First-principles data

Ca6N3Br2Cl in P-3m1 by r²SCAN → stiffness matrix element C11 132 GPa, stiffness matrix element C12 37.6 GPa, stiffness matrix element C13 28.2 GPa, stiffness matrix element C33 112 GPa, stiffness matrix element C44 34.6 GPa, stiffness matrix element C14 -4.5 GPa
LaInAl3 in Imma by r²SCAN → stiffness matrix element C11 108 GPa, stiffness matrix element C12 44.9 GPa, stiffness matrix element C13 46.9 GPa, stiffness matrix element C22 112 GPa, stiffness matrix element C23 34.4 GPa, stiffness matrix element C33 129 GPa